yttrium gallium garnet (YGG) was studied in r2SCAN, where its bulk modulus B equals 175 GPa. As measured, it has a bulk modulus of 175 GPa (garnet, single crystal, from measured elastic constants, Brillouin scattering).

Si4Te5Se3 [I-4c2] was studied in r2SCAN, where its bulk modulus B equals 11 GPa.

KBa7Hf8N16 [R-3m] was studied in r2SCAN, where its bulk modulus B equals 150 GPa.

ScIn(BO3)2 [R-3] was studied in r2SCAN, where its bulk modulus B equals 175 GPa.

Within r2SCAN, ThAu2InAl [P4/nmm] is found to have a bulk modulus B of 117 GPa.

Ti2TaCN2 [I4/mmm] was studied in r2SCAN, where its bulk modulus B equals 308 GPa.

Within r2SCAN, γ''-NbNi3 is found to have a bulk modulus B of 230 GPa.

Within r2SCAN, BaPdPt2 [C2/m] is found to have a bulk modulus B of 113 GPa.